DFT results

KSi<sub>2</sub>O<sub>3</sub>N (No. 182)
functional: r2SCAN shifted to the HSE06 gap
threshold energy for direct absorption of 1 per micrometer: 5.94 eV
computed energy difference ΔE (absorption onset minus band gap): 0.36 eV
threshold energy for direct absorption of 10 per micrometer: 7.80 eV
optical absorption coefficient for vertical transitions at a wavelength of 589 nm: 0.00 per μm
ideal solar cell efficiency η (thickness L = 0.5 μm, direct absorption): 0.0 %

NiCoSnF<sub>6</sub> (No. 149)
functional: r2SCAN+U shifted to the HSE06 gap
threshold energy for direct absorption of 1 per micrometer: 4.83 eV
computed energy difference ΔE (absorption onset minus band gap): 0.26 eV
threshold energy for direct absorption of 10 per micrometer: 5.24 eV
optical absorption coefficient for vertical transitions at a wavelength of 589 nm: 0.00 per μm
ideal solar cell efficiency η (thickness L = 0.5 μm, direct absorption): 0.0 %

Ba<sub>2</sub>NdUO<sub>6</sub> (No. 12)
functional: r2SCAN+U shifted to the HSE06 gap
remark: 4f levels left out
threshold energy for direct absorption of 1 per micrometer: 5.47 eV
computed energy difference ΔE (absorption onset minus band gap): 1.57 eV
threshold energy for direct absorption of 10 per micrometer: 5.69 eV
optical absorption coefficient for vertical transitions at a wavelength of 589 nm: 0.00 per μm
ideal solar cell efficiency η (thickness L = 0.5 μm, direct absorption): 0.0 %

CoScF<sub>5</sub> (No. 15)
functional: r2SCAN+U shifted to the HSE06 gap
threshold energy for direct absorption of 1 per micrometer: 5.86 eV
computed energy difference ΔE (absorption onset minus band gap): 0.52 eV
threshold energy for direct absorption of 10 per micrometer: 6.73 eV
optical absorption coefficient for vertical transitions at a wavelength of 589 nm: 0.00 per μm
ideal solar cell efficiency η (thickness L = 0.5 μm, direct absorption): 0.0 %

YCoB<sub>5</sub>O<sub>10</sub> (No. 14)
functional: r2SCAN+U shifted to the HSE06 gap
threshold energy for direct absorption of 1 per micrometer: 5.06 eV
computed energy difference ΔE (absorption onset minus band gap): 0.01 eV
threshold energy for direct absorption of 10 per micrometer: 7.71 eV
optical absorption coefficient for vertical transitions at a wavelength of 589 nm: 0.00 per μm
ideal solar cell efficiency η (thickness L = 0.5 μm, direct absorption): 0.0 %

Li<sub>2</sub>CaGeO<sub>4</sub> (lithium calcium germanate) (No. 121)
functional: r2SCAN shifted to the HSE06 gap
threshold energy for direct absorption of 1 per micrometer: 6.26 eV
computed energy difference ΔE (absorption onset minus band gap): 0.08 eV
threshold energy for direct absorption of 10 per micrometer: 6.71 eV
optical absorption coefficient for vertical transitions at a wavelength of 589 nm: 0.00 per μm
ideal solar cell efficiency η (thickness L = 0.5 μm, direct absorption): 0.0 %

Rb<sub>5</sub>SbO<sub>4</sub>Br<sub>2</sub> (No. 38)
functional: r2SCAN+rVV10 shifted to the HSE06 gap
threshold energy for direct absorption of 1 per micrometer: 4.34 eV
computed energy difference ΔE (absorption onset minus band gap): 0.48 eV
threshold energy for direct absorption of 10 per micrometer: 5.13 eV
optical absorption coefficient for vertical transitions at a wavelength of 589 nm: 0.00 per μm
ideal solar cell efficiency η (thickness L = 0.5 μm, direct absorption): 0.0 %

K2CeInCl8 (P2/m)
functional: r2SCAN+U shifted to the HSE06 gap
threshold energy for direct absorption of 1 per micrometer: 5.56 eV
computed energy difference ΔE (absorption onset minus band gap): 1.81 eV
threshold energy for direct absorption of 10 per micrometer: 6.40 eV
optical absorption coefficient for vertical transitions at a wavelength of 589 nm: 0.00 per μm
ideal solar cell efficiency η (thickness L = 0.5 μm, direct absorption): 0.0 %

PdTiTeO6 (P-31c)
functional: r2SCAN shifted to the HSE06 gap
threshold energy for direct absorption of 1 per micrometer: 3.15 eV
computed energy difference ΔE (absorption onset minus band gap): 0.05 eV
threshold energy for direct absorption of 10 per micrometer: 3.17 eV
optical absorption coefficient for vertical transitions at a wavelength of 589 nm: 0.00 per μm
ideal solar cell efficiency η (thickness L = 0.5 μm, direct absorption): 3.1 %

RaSr<sub>3</sub>Cl<sub>8</sub> (No. 139)
functional: r2SCAN+rVV10 shifted to the HSE06 gap
threshold energy for direct absorption of 1 per micrometer: 6.79 eV
computed energy difference ΔE (absorption onset minus band gap): 0.29 eV
threshold energy for direct absorption of 10 per micrometer: 7.39 eV
optical absorption coefficient for vertical transitions at a wavelength of 589 nm: 0.00 per μm
ideal solar cell efficiency η (thickness L = 0.5 μm, direct absorption): 0.0 %

MgMn<sub>2</sub>F<sub>6</sub> (No. 148)
functional: r2SCAN+U shifted to the HSE06 gap
threshold energy for direct absorption of 1 per micrometer: 6.32 eV
computed energy difference ΔE (absorption onset minus band gap): 1.29 eV
threshold energy for direct absorption of 10 per micrometer: 9.10 eV
optical absorption coefficient for vertical transitions at a wavelength of 589 nm: 0.00 per μm
ideal solar cell efficiency η (thickness L = 0.5 μm, direct absorption): 0.0 %

Li<sub>2</sub>TcF<sub>6</sub> (No. 162)
functional: r2SCAN shifted to the HSE06 gap
threshold energy for direct absorption of 1 per micrometer: 4.54 eV
computed energy difference ΔE (absorption onset minus band gap): 0.05 eV
threshold energy for direct absorption of 10 per micrometer: 7.20 eV
optical absorption coefficient for vertical transitions at a wavelength of 589 nm: 0.00 per μm
ideal solar cell efficiency η (thickness L = 0.5 μm, direct absorption): 0.0 %

C4H12O10Sr (P-1)
functional: r2SCAN+rVV10 shifted to the HSE06 gap
threshold energy for direct absorption of 1 per micrometer: 6.36 eV
computed energy difference ΔE (absorption onset minus band gap): 0.22 eV
threshold energy for direct absorption of 10 per micrometer: 6.40 eV
optical absorption coefficient for vertical transitions at a wavelength of 589 nm: 0.00 per μm
ideal solar cell efficiency η (thickness L = 0.5 μm, direct absorption): 0.0 %

C<sub>9</sub>H<sub>13</sub>Ga (No. 2)
functional: r2SCAN+rVV10 shifted to the HSE06 gap
threshold energy for direct absorption of 1 per micrometer: 4.61 eV
computed energy difference ΔE (absorption onset minus band gap): 0.16 eV
threshold energy for direct absorption of 10 per micrometer: 4.83 eV
optical absorption coefficient for vertical transitions at a wavelength of 589 nm: 0.00 per μm
ideal solar cell efficiency η (thickness L = 0.5 μm, direct absorption): 0.0 %

NH<sub>4</sub>HPO<sub>3</sub>F (No. 2)
functional: r2SCAN+rVV10 shifted to the HSE06 gap
threshold energy for direct absorption of 1 per micrometer: 8.27 eV
computed energy difference ΔE (absorption onset minus band gap): 0.75 eV
threshold energy for direct absorption of 10 per micrometer: 9.42 eV
optical absorption coefficient for vertical transitions at a wavelength of 589 nm: 0.00 per μm
ideal solar cell efficiency η (thickness L = 0.5 μm, direct absorption): 0.0 %

MgZr(BO<sub>3</sub>)<sub>2</sub> (No. 148)
functional: r2SCAN shifted to the HSE06 gap
threshold energy for direct absorption of 1 per micrometer: 6.18 eV
computed energy difference ΔE (absorption onset minus band gap): 0.10 eV
threshold energy for direct absorption of 10 per micrometer: 6.56 eV
optical absorption coefficient for vertical transitions at a wavelength of 589 nm: 0.00 per μm
ideal solar cell efficiency η (thickness L = 0.5 μm, direct absorption): 0.0 %

mullite-type Bi<sub>2</sub>Fe<sub>2</sub>Al<sub>2</sub>O<sub>9</sub>
functional: r2SCAN+U shifted to the HSE06 gap
threshold energy for direct absorption of 1 per micrometer: 3.81 eV
computed energy difference ΔE (absorption onset minus band gap): 0.09 eV
threshold energy for direct absorption of 10 per micrometer: 4.24 eV
optical absorption coefficient for vertical transitions at a wavelength of 589 nm: 0.00 per μm
ideal solar cell efficiency η (thickness L = 0.5 μm, direct absorption): 0.2 %

delafossite copper aluminum oxide (No. 166)
functional: r2SCAN shifted to the HSE06 gap
threshold energy for direct absorption of 1 per micrometer: 3.98 eV
computed energy difference ΔE (absorption onset minus band gap): 0.49 eV
threshold energy for direct absorption of 10 per micrometer: 4.00 eV
optical absorption coefficient for vertical transitions at a wavelength of 589 nm: 0.00 per μm
ideal solar cell efficiency η (thickness L = 0.5 μm, direct absorption): 0.0 %

C11H11BrN2O2 (P21)
functional: r2SCAN+rVV10 shifted to the HSE06 gap
threshold energy for direct absorption of 1 per micrometer: 5.08 eV
computed energy difference ΔE (absorption onset minus band gap): 0.07 eV
threshold energy for direct absorption of 10 per micrometer: 5.15 eV
optical absorption coefficient for vertical transitions at a wavelength of 589 nm: 0.00 per μm
ideal solar cell efficiency η (thickness L = 0.5 μm, direct absorption): 0.0 %

TlPm(SO<sub>4</sub>)<sub>2</sub> (No. 12)
functional: r2SCAN shifted to the HSE06 gap
remark: 4f levels left out
threshold energy for direct absorption of 1 per micrometer: 6.88 eV
computed energy difference ΔE (absorption onset minus band gap): 0.21 eV
threshold energy for direct absorption of 10 per micrometer: 7.03 eV
optical absorption coefficient for vertical transitions at a wavelength of 589 nm: 0.00 per μm
ideal solar cell efficiency η (thickness L = 0.5 μm, direct absorption): 0.0 %

Ce<sub>2</sub>O<sub>2</sub>(CN<sub>2</sub>) (No. 194)
functional: r2SCAN shifted to the HSE06 gap
threshold energy for direct absorption of 1 per micrometer: 3.25 eV
computed energy difference ΔE (absorption onset minus band gap): 0.04 eV
threshold energy for direct absorption of 10 per micrometer: 3.26 eV
optical absorption coefficient for vertical transitions at a wavelength of 589 nm: 0.00 per μm
ideal solar cell efficiency η (thickness L = 0.5 μm, direct absorption): 2.4 %

CeOF (cerium oxyfluoride) (No. 129)
functional: r2SCAN+U shifted to the HSE06 gap
threshold energy for direct absorption of 1 per micrometer: 3.91 eV
computed energy difference ΔE (absorption onset minus band gap): 0.03 eV
threshold energy for direct absorption of 10 per micrometer: 3.98 eV
optical absorption coefficient for vertical transitions at a wavelength of 589 nm: 0.00 per μm
ideal solar cell efficiency η (thickness L = 0.5 μm, direct absorption): 0.1 %

AgMgBr<sub>3</sub> (No. 162)
functional: r2SCAN+rVV10 shifted to the HSE06 gap
threshold energy for direct absorption of 1 per micrometer: 4.09 eV
computed energy difference ΔE (absorption onset minus band gap): 0.09 eV
threshold energy for direct absorption of 10 per micrometer: 4.85 eV
optical absorption coefficient for vertical transitions at a wavelength of 589 nm: 0.00 per μm
ideal solar cell efficiency η (thickness L = 0.5 μm, direct absorption): 0.0 %

EuHf(BO3)2 (R-3)
functional: r2SCAN shifted to the HSE06 gap
threshold energy for direct absorption of 1 per micrometer: 3.39 eV
computed energy difference ΔE (absorption onset minus band gap): 0.05 eV
threshold energy for direct absorption of 10 per micrometer: 3.66 eV
optical absorption coefficient for vertical transitions at a wavelength of 589 nm: 0.00 per μm
ideal solar cell efficiency η (thickness L = 0.5 μm, direct absorption): 1.7 %

Fr2PbF8 (C2/m)
functional: r2SCAN shifted to the HSE06 gap
threshold energy for direct absorption of 1 per micrometer: 6.84 eV
computed energy difference ΔE (absorption onset minus band gap): 1.80 eV
threshold energy for direct absorption of 10 per micrometer: 7.10 eV
optical absorption coefficient for vertical transitions at a wavelength of 589 nm: 0.00 per μm
ideal solar cell efficiency η (thickness L = 0.5 μm, direct absorption): 0.0 %

Li<sub>3</sub>Tl<sub>2</sub>I<sub>5</sub> (No. 12)
functional: r2SCAN shifted to the HSE06 gap + SOC
threshold energy for direct absorption of 1 per micrometer: 3.33 eV
computed energy difference ΔE (absorption onset minus band gap): 0.16 eV
threshold energy for direct absorption of 10 per micrometer: 3.75 eV
optical absorption coefficient for vertical transitions at a wavelength of 589 nm: 0.00 per μm
ideal solar cell efficiency η (thickness L = 0.5 μm, direct absorption): 2.0 %

Tl<sub>3</sub>Mg<sub>2</sub>VF<sub>9</sub> (No. 164)
functional: r2SCAN+U shifted to the HSE06 gap
threshold energy for direct absorption of 1 per micrometer: 4.30 eV
computed energy difference ΔE (absorption onset minus band gap): 1.40 eV
threshold energy for direct absorption of 10 per micrometer: 5.65 eV
optical absorption coefficient for vertical transitions at a wavelength of 589 nm: 0.00 per μm
ideal solar cell efficiency η (thickness L = 0.5 μm, direct absorption): 0.6 %

SrCa<sub>2</sub>WO<sub>6</sub> (No. 148)
functional: r2SCAN shifted to the HSE06 gap
threshold energy for direct absorption of 1 per micrometer: 4.97 eV
computed energy difference ΔE (absorption onset minus band gap): 0.22 eV
threshold energy for direct absorption of 10 per micrometer: 5.05 eV
optical absorption coefficient for vertical transitions at a wavelength of 589 nm: 0.00 per μm
ideal solar cell efficiency η (thickness L = 0.5 μm, direct absorption): 0.0 %

TlSrMnBr5 (C2/c)
functional: r2SCAN+U+rVV10 shifted to the HSE06 gap
threshold energy for direct absorption of 1 per micrometer: 4.99 eV
computed energy difference ΔE (absorption onset minus band gap): 0.05 eV
threshold energy for direct absorption of 10 per micrometer: 5.24 eV
optical absorption coefficient for vertical transitions at a wavelength of 589 nm: 0.00 per μm
ideal solar cell efficiency η (thickness L = 0.5 μm, direct absorption): 0.0 %

Sr<sub>2</sub>Sc<sub>2</sub>O<sub>5</sub> (No. 12)
functional: r2SCAN shifted to the HSE06 gap
threshold energy for direct absorption of 1 per micrometer: 5.36 eV
computed energy difference ΔE (absorption onset minus band gap): 0.10 eV
threshold energy for direct absorption of 10 per micrometer: 5.71 eV
optical absorption coefficient for vertical transitions at a wavelength of 589 nm: 0.00 per μm
ideal solar cell efficiency η (thickness L = 0.5 μm, direct absorption): 0.0 %

Li<sub>2</sub>LaPuF<sub>8</sub> (No. 82)
functional: r2SCAN shifted to the HSE06 gap
threshold energy for direct absorption of 1 per micrometer: 4.23 eV
computed energy difference ΔE (absorption onset minus band gap): 0.52 eV
threshold energy for direct absorption of 10 per micrometer: 6.93 eV
optical absorption coefficient for vertical transitions at a wavelength of 589 nm: 0.00 per μm
ideal solar cell efficiency η (thickness L = 0.5 μm, direct absorption): 0.1 %

Ba<sub>3</sub>Sc<sub>2</sub>O<sub>5</sub>F<sub>2</sub> (No. 139)
functional: r2SCAN shifted to the HSE06 gap
threshold energy for direct absorption of 1 per micrometer: 5.79 eV
computed energy difference ΔE (absorption onset minus band gap): 0.31 eV
threshold energy for direct absorption of 10 per micrometer: 6.06 eV
optical absorption coefficient for vertical transitions at a wavelength of 589 nm: 0.00 per μm
ideal solar cell efficiency η (thickness L = 0.5 μm, direct absorption): 0.0 %